Calculated properties

* monoclinic holmium molybdenum carbide (Ho2Mo2C3) (C2/m): r²SCAN real relative permittivity (n² − k²) at 633 nm 4.3, imaginary part of the dielectric function at 633 nm 14
* monoclinic intermetallic Zr2RhGa3 (Cm): r²SCAN real relative permittivity (n² − k²) at 633 nm 4.0, imaginary part of the dielectric function at 633 nm 18
* orthorhombic intermetallic Sr2GaSn3 (Pmm2): r²SCAN real relative permittivity (n² − k²) at 633 nm 1.4, imaginary part of the dielectric function at 633 nm 16
* hexagonal intermetallic ScZr3 (P63/mmc): r²SCAN real relative permittivity (n² − k²) at 633 nm 2.5, imaginary part of the dielectric function at 633 nm 28